Simulation summary

crystal & space group & case & method & remark & result \\
\hline
MgO & - & boron substituting for magnesium adjacent to titanium substituting for magnesium (B_Mg–Ti_Mg), charge 0, spin 3/2, about C1 symmetry, nucleus: Ti with 6 O at 2.08 to 2.26 Å, part of the defect and with the most spin & DD-PBE0 on HSE06 geometries & a state with opposed spins is lower; the ground state is unsure & net spin on the atom (in its Voronoi cell) 1.690 electrons \\
monoclinic HfO2 & - & fluorine substituting for oxygen adjacent to niobium substituting for hafnium (F_O–Nb_Hf), charge +1, spin 1/2, on the O site with 3 Hf at a mean 2.08 Å, about C1 symmetry, nucleus: Hf with 7 O at 2.04 to 2.25 Å, 3.56 Å from the atom with the most spin & DD-PBE0 on HSE06 geometries & - & net spin on the atom (in its Voronoi cell) 0.003 electrons \\
β-Si3N4 & No. 176 & iridium substituting for silicon (Ir_Si), charge 0, spin 1/2, about Cs symmetry, nucleus: Ir with 5 N at 1.86 to 2.49 Å, part of the defect and with the most spin & r2SCAN on HSE06 geometries & - & net spin on the atom (in its Voronoi cell) 0.544 electrons \\
c-In2O3 & - & silver substituting for indium (Ag_In), charge +1, spin 1/2, on the In site with 6 O at a mean 2.18 Å, about Ci symmetry, nucleus: Ag with 6 O at 2.04 to 2.24 Å, part of the defect and with the most spin & r2SCAN on HSE06 geometries & - & net spin on the atom (in its Voronoi cell) 0.300 electrons \\
low quartz (SiO2) & - & hafnium substituting for silicon adjacent to sulfur substituting for oxygen (Hf_Si–S_O), charge +1, spin 1/2, about C1 symmetry, nucleus: Si with 3 O at 1.60 Å and 1 S at 2.13 Å, 2.13 Å from the atom with the most spin & HSE06 & - & net spin on the atom (in its Voronoi cell) 0.008 electrons; net s spin on the atom (in its PAW sphere) -0.003 electrons; net p spin on the atom (in its PAW sphere) -0.005 electrons; net d spin on the atom (in its PAW sphere) 0.002 electrons \\
ordered Hf0.5Zr0.5O2 & No. 7 & tungsten substituting for hafnium adjacent to yttrium substituting for hafnium (W_Hf–Y_Hf), polar orthorhombic phase, Hf and Zr in alternate (001) planes, charge 0, spin 1/2, about C1 symmetry, nucleus: Zr with 7 O at 2.03 to 2.27 Å, 3.49 Å from the atom with the most spin & r2SCAN on HSE06 geometries & - & net spin on the atom (in its Voronoi cell) 0.004 electrons \\
C & No. 227 & magnesium substitutional adjacent to an oxygen substitutional (Mg_C–O_C), charge 0, spin 1, about Cs symmetry, nucleus: C with 3 C at 1.49 to 1.50 Å and 1 Mg at 2.43 Å, with the most spin & r2SCAN on HSE06 geometries & the ground state is unsure & net spin on the atom (in its Voronoi cell) 0.659 electrons \\
sinoite (Si2N2O) & - & aluminum substituting for silicon adjacent to boron substituting for silicon (Al_Si–B_Si), charge -1, spin 1/2, about C1 symmetry, nucleus: Si with 1 O at 1.62 Å and 3 N at 1.70 to 1.77 Å, 1.77 Å from the atom with the most spin & HSE06 & - & net spin on the atom (in its Voronoi cell) 0.004 electrons; net s spin on the atom (in its PAW sphere) -0.004 electrons; net p spin on the atom (in its PAW sphere) -0.008 electrons; net d spin on the atom (in its PAW sphere) 0.006 electrons \\